* SrAlGe (space group P-6m2, hexagonal), neutral Al-on-Ge antisite defect, cell size N_atoms = 24: DFT-LDA density of states within about 0.4 eV of the Fermi level 0.398 states/eV per atom
* CsAs4F13 (space group I-4, tetragonal), neutral F vacancy defect (site 2 of 4), cell size N_atoms = 36: DFT (PBEsol) (remark: doubtful) largest spin moment on one atom 0.138 μB